Computed values

4H-SiC [P63mc], P on Si's site next to a vacancy of Si, 4H polytype, charge 0, spin 3/2, on the hexagonal site of Si and the quasi-cubic site of Si, about Cs symmetry, nucleus: C with 3 Si at 1.83 to 1.84 Å, with the most spin by r2SCAN on HSE06 geometries (remark: in a test radical the isotropic part was over 25% off the all-electron value) => ¹³C isotropic hyperfine parameter a$_{iso}$ 56.4 MHz, dipolar ¹³C hyperfine coupling constant T (A∥ = a$_{iso}$ + 2T) 20.1 MHz
C [Fd-3m], Al on C's site, charge 0, spin 1/2, about C3v symmetry, nucleus: C with 4 C at 1.53 to 1.54 Å, 3.72 Å from the atom with the most spin, mean of 3 alike by r2SCAN on HSE06 geometries (remark: in a test radical the isotropic part was over 25% off the all-electron value) => ¹³C isotropic hyperfine parameter a$_{iso}$ 3.38 MHz, dipolar ¹³C hyperfine coupling constant T (A∥ = a$_{iso}$ + 2T) 1.59 MHz